## TiBr4 adsorbed on bare Rh(111), coverage 1.01 per nm², intact
r2SCAN+rVV10 results
remark: partly dissociated, with a bond stretched by over 18%
shortest bond from adsorbate Ti to surface Rh: 2.18 angstrom
shortest bond from adsorbate Br to surface Rh: 2.54 angstrom
maximum adsorption-induced Br–Ti bond length change: 0.535 angstrom